DFT results

Q: What does r2SCAN+rVV10 give for rhombohedral RbErO2(0001) on TiO2(100) [P4_2/mnm]?
A: The work of separation is 0.486 J/m², the shortest distance across is 2.99 Å and the interface dipole is -3.90 eV.

Q: What does r2SCAN+rVV10 give for tetragonal Sn(100) on tetragonal Cu2ZnGeSe4(001), fit 2?
A: The shortest distance across is 2.59 Å and the interface dipole is -0.423 eV.

Q: What does r2SCAN+rVV10 give for tetragonal TlInSe2(110) on orthorhombic MgB7(001)?
A: The work of separation is 1.32 J/m², the shortest distance across is 2.01 Å and the interface dipole is -0.562 eV.

Task: estimate the r²SCAN result for SrS3 (strontium trisulfide) in P-42_1m, tetragonal.
Answer: bulk modulus 43 GPa

Q: What does r2SCAN+rVV10 give for Pnma Rb2ZnCl4(001) on F-43m SiGe(110)?
A: The work of separation is 0.325 J/m², the shortest distance across is 2.32 Å and the interface dipole is -1.35 eV.

Task: estimate the r2SCAN+rVV10 with HSE06 band edges result for the HfO2(111) (baddeleyite structure)/Cu(001) interface.
Answer: electron barrier 1.71 eV

Q: What does r2SCAN+rVV10 with HSE06 band edges give for rock-salt KF(100)/double perovskite Ca3WO6(010)?
A: The valence offset (film less substrate) is -2.50 eV and the conduction offset (film less substrate) is 1.28 eV.

Task: estimate the r2SCAN+rVV10 with HSE06 band edges result for hexagonal ZrNi3(0001) deposited on hexagonal WSe2(0001) (remark: this method failed a lab check: a barrier's change between two metals on one substrate).
Answer: electron barrier 0.613 eV and hole barrier 0.802 eV

Task: estimate the r2SCAN+rVV10 result for Im-3m Na(100) on Fd-3m LiZn(100).
Answer: work of separation 0.738 J/m², shortest distance across 2.93 Å and contact potential -0.691 eV

Task: estimate the r2SCAN+rVV10 result for I4/mmm Ba4As2O(001) on Fm-3m SrO(100), fit 2.
Answer: work of separation 0.524 J/m², shortest distance across 2.62 Å and interface dipole 0.820 eV

Q: What does r2SCAN+rVV10 with HSE06 band edges give for rhombohedral TlSbTe2(10-14)/cubic CdTe(110)?
A: The valence offset (film less substrate) is 0.747 eV and the conduction offset (film less substrate) is -0.433 eV.

Q: What does r2SCAN+rVV10 give for fcc Pt(100) on orthorhombic SrHfO3(010) (remark: this method failed a lab check: work of separation)?
A: The work of separation is 2.01 J/m².

Q: What does r2SCAN+rVV10 give for tetragonal BaSe3(100) on InSe(0001) [P-6m2]?
A: The work of separation is 0.275 J/m², the shortest distance across is 3.21 Å and the interface dipole is 0.136 eV.

Task: estimate the r2SCAN+rVV10 result for tetragonal ZrO2(100) on trigonal SiO2(10-10).
Answer: shortest distance across 1.63 Å

Q: What does r2SCAN+rVV10 give for ferroelectric orthorhombic HfO2(100) on triclinic HfZrO4(001) [baddeleyite (001)]?
A: The work of separation is 3.62 J/m², the shortest distance across is 2.12 Å and the interface dipole is 0.369 eV.

Task: estimate the r2SCAN+rVV10 result for GeSe on WSe2.
Answer: binding energy 19.9 meV/Å², spacing 3.39 Å and interface dipole 0.0816 eV